Calculated properties

Formula	Symmetry	Method	Remark	Result
RbCoF3	Pm-3m	r2SCAN meta-GGA	the highest polar mode's	νTO(Γ) 384 cm-1
Ba2GaSe4	P21/c	vdW-DF-cx	-	enthalpy of formation -1.48 eV atom⁻¹